Computed values

compound & space group & case & functional & remark & result \\
\hline
ZnHf₄N₂ & P2₁/m & neutral H in an interstitial position, 28-atom supercell & HISS & - & density of states within about 0.4 eV of the Fermi level 0.227 states/eV per atom \\
BeP₂ & C2/c & Mg incorporated on the P sublattice (site 2 of 5), sublattice concentration 1/32 & DFT-r2SCAN & - & substitution energy 2.61 eV \\
Ta₂MgS₄ & Imm2 & neutral S vacancy (4-fold site), 35-atom host supercell, chemical potentials taken from the elemental phases & MACE-MPA-0+D3(BJ) (machine-learned potential) & - & defect formation energy 3.79 eV \\
CuPdSr₂As₄ & - & film with its surfaces parallel to the (110) planes, with a thickness of about 8 Å, orientation given in the ordered crystal's own axes & DFT-r2SCAN & - & density of states within about 0.2 eV of the Fermi level 0.430 states/eV per atom \\
Al₂PAs & I4̄2d & - & PET-MAD-S 1.6 (machine-learned potential) & - & bulk modulus 73 GPa \\
ZnMg₂Ba₃ & P4/mmm & (1 1 0) face, 11.6-Å-thick slab & DFT-r2SCAN & - & mean distance to the nearest neighbour 3.501 Å; distance between the film's outermost nuclei 9.442 Å; shortest distance between two atoms 3.376 Å \\
Ga₄P₃Sb & I4̄2m & (1 0 0) face, 14.0-Å-thick slab & DFT (LDA) & - & electron affinity 4.67 eV \\
Na2PbI4 & Cmmm & - & DFT-HSE06 & - & calculated widest gap near the Fermi level 3.596 eV; calculated gap between filled and empty levels 3.596 eV \\
NiZrSi & P6₃mc & (112̄0) face, 6.0-Å-thick slab & DFT-r2SCAN & doubtful: the cells may differ in a second way, such as a distortion that only some of them made, so their differences needn't come from the stated change & density of states within about 0.2 eV of the Fermi level 0.802 states/eV per atom \\
Mn6Co5Pt & Immm & - & DFT-r2SCAN & - & density of states within about 0.4 eV of the Fermi level 0.728 states/eV per atom; spin polarisation near the Fermi level 61.79 %; largest spin moment on one atom 3.280 μB \\
SiCO₄ & P1 & - & DFT-HSE06 & - & energy of formation -1.90 eV/atom \\
MnYBaS₄ & P2₁/m & Cs incorporated on the Ba sublattice, sublattice concentration 1/4 & DFT-PBEsol & - & substitution energy 2.50 eV \\
Sn₂Sc₂Mg & P4/mbm & (1 0 0) face, 7.4-Å-thick slab & r2SCAN+rVV10 & - & density of states within about 0.2 eV of the Fermi level 0.602 states/eV per atom \\
ZnAu₄Ba₂Ge₃ & P4̄m2 & neutral Au vacancy (site 1 of 3), 30-atom host supercell, chemical potentials taken from the elemental phases & DFT-r2SCAN & - & defect formation energy 0.75 eV \\
Mo₃TaCN₃ & P3m1 & neutral antisite C on the N sublattice (site 2 of 3), 32-atom host supercell, chemical potentials taken from the elemental phases & MACE-MPA-0 (machine-learned potential) & - & defect formation energy 0.08 eV \\
Al₂CoIr & P4/mmm & (1 1 0) face, 10.3-Å-thick slab & SevenNet-0 (machine-learned potential) & - & surface energy 2.05 J/m2 \\